Computed values

Q: What does HSE06-D3//r2SCAN+rVV10 give for MeCHO adsorbed on α-cristobalite SiO2(101) with 2.4 OSiMe3 and 2.4 OH per nm² (coverage 0.61 per nm², intact) (remark: not checked against measurements; distant slab atoms move, so it may depend on the cell's size; one of several forms of this termination; at best metastable, as a reacted form is lower in r2SCAN+rVV10)?
A: The binding energy to the surface (negative if bound) is -0.67 eV.

Task: estimate the ωB97M-V/SMD//B3LYP-D4 result for the first intermediate in the aqueous cleavage of the Si-Ge bond of SiH2(GeH3)-GeH3 (a cluster model of SiGe) by F⁻ with NH4⁺ (3 further explicit waters, etchant at 1 mol/L, its parts already together, direct path with no adduct; at this point: with the bond broken and a new group on the center).
Answer: Wiberg bond index of the Si–Ge bond to the leaving group 0.07, IAO partial charge of the central Si 0.87 e, IAO charge on the leaving Ge -0.33 e and WBI of the newly formed Si–F bond 0.53

Task: estimate the BEEF-vdW on rescaled rev-vdW-DF2 geometries result for P in place of one Al atom 4.7 Å below the Al(111) surface (remark: the same calculation in rev-vdW-DF2 missed its lab check on pure metals).
Answer: P-on-Al defect formation energy E$_f$ (chemical potentials: gas-phase PH$_3$ − 3/2 H$_2$ for P, elemental solid for Al) 0.37 eV

Q: What does PBEsol on HSE06 geometries give for $\mathrm{H_{i}}$ in rutile TiO$_2$ (P4$_2$/mnm, No. 136) (charge 0, spin 1/2, about C1 symmetry, nucleus: Ti with 6 O at 1.88 to 2.02 Å, 2.83 Å from the atom with the most spin) (remark: hardly checked against measurements for such a metal; much of the isotropic part may be the PAW potential's error; the orbital term is left out, and may be large)?
A: The isotropic part of the ⁴⁷Ti hyperfine tensor is 5.22 MHz.

Q: What does HISS give for a Ga vacancy with extra H near the interface of a-Al$_2$O$_3$ deposited on a-InGaZnO$_4$ (2.2 Å into the amorphous InGaZnO4 from interface 1) (remark: one site in one model; a metastable level in HSE06; the glass itself may hold the carrier; the passivant doesn't stay bonded at the defect; includes a wider rearrangement of the stack; its depth differs with its charge; the same calculation in HSE06 missed its lab check)?
A: The trap energy E$_T$ − E$_V$ for the +3/+2 transition, with respect to the a-InGaZnO$_4$ valence band is 0.72 eV.

Task: estimate the r2SCAN+rVV10 result for one Ru atom on free-standing monolayer 1H-MoS2 with two S vacancies, one in each face and as close as they can be, at 6% biaxial tension (where it lands).
Answer: q$_{Bader}$(Ru) -0.43 e and minimum Ru–Mo distance 2.36 angstrom

Q: What does rev-vdW-DF2 give for CH adsorbed on the Ru(0001) surface precovered with 3.9 × 10^14 CN/cm² (1.02 nm² cell)?
A: The net charge of the adsorbed species by Bader analysis is -0.40 e, the work function shift upon adsorption is -0.13 eV and the maximum harmonic vibrational wavenumber of the adsorbate is 2974 cm-1.

Q: What does ωB97M-V//PBE0-D3(BJ) give for the gas-phase reaction ZrCp2Cl2 → ZrCp2Cl + Cl (remark: not checked against measurements)?
A: The ΔH$_r$(T = 298 K) is 425.7 kJ mol⁻¹.

Task: estimate the RPBE-D3//r2SCAN+rVV10 result for SiH$_2$I$_2$ adsorbate on non-crystalline Al$_2$O$_3$ with an areal density of 7.2 OH groups per nm² (coverage 0.90 per nm², intact) (remark: not checked against measurements; partly dissociated, with a bond stretched by over 18%; one small patch, and a learned potential made the glass; the surface is metastable, as it has a lower form; a bond of the surface opens).
Answer: binding energy to the surface (negative if bound) -1.14 eV

Task: estimate the r2SCAN+rVV10 result for the ferroelectric orthorhombic phase of HfO$_2$ with 12.5% Ce on cation sites, the dopants in a cluster of adjacent sites (stress-free, Hf28Ce4O64 cell).
Answer: tr(ε^S)/3 (static, relative) 23.6, static dielectric constant along the long a axis at fixed strain 20.8, low-frequency dielectric constant along [010], clamped cell 25.2 and static dielectric tensor component ε$_{33}$ at fixed strain, with 3 along the polar axis c 24.9

Q: What does scalar-relativistic MP2 give for an isolated neutral Kr–Ba atom pair (lowest electronic state found, relative to the separate atoms) (remark: not checked against measurements)?
A: The interatomic potential energy U(r) at r = 4 Å is 0.057 eV.

Task: estimate the optB88-vdW//r2SCAN+rVV10 result for a full inhibitor layer of benzaldehyde (bound by benzaldehyde → C7H5O* + ½ H2) on bare (110) face of molybdenum (1.54 nm² cell, 2.0 molecules per nm²) (remark: r2SCAN+rVV10 missed its lab check on layers' densities and losses).
Answer: mean per-molecule reaction energy (ΔE) -3.32 eV and reaction energy for re-adsorption of the most weakly bound molecule -3.41 eV

Task: estimate the rev-vdW-DF2 result for NH2 adsorbed on bare Cu(100) (coverage 0.99 per nm², intact) (remark: the same calculation in r2SCAN+rVV10 missed its lab check).
Answer: binding energy to the surface (negative if bound) -2.84 eV

Task: estimate the HSE06 on r2SCAN+rVV10 geometries result for orthorhombic Pca2_1 Hf$_{0.5}$Zr$_{0.5}$O$_2$ doped with Si on 6.25% of the cation sites, with uncompensated vacancies on 3.12% of the O sites (stress-free, one quasi-random Hf15Zr15Si2O62 cell, uniform polarization reversal through the tetragonal structure) (remark: not checked against measurements; the polar phase is strongly distorted).
Answer: ΔE$_{sw}$ (switching barrier) 54.5 meV per formula unit

Q: What does transition-state theory on CCSD(T)//PBE0-D3(BJ) give for the gas-phase reaction SnH3(CF3) → SnH2 + CHF3 (remark: not checked against measurements)?
A: The base-10 logarithm of the high-pressure limiting rate constant (in s⁻¹) at 200 °C is -10.8, the base-10 logarithm of the high-pressure limiting rate constant (in s⁻¹) at 300 °C is -6.5 and the base-10 logarithm of the high-pressure limiting rate constant (in s⁻¹) at 400 °C is -3.5.

Task: estimate the B2GP-PLYP-D3(BJ)//ωB97X-D3(BJ) result for the gas-phase dissociative ionization e⁻ + MoCl5(NH2) → MoCl4(NH2)⁺ + Cl + 2 e⁻ (remark: not checked against measurements).
Answer: thermochemical threshold at 0 K 10.10 eV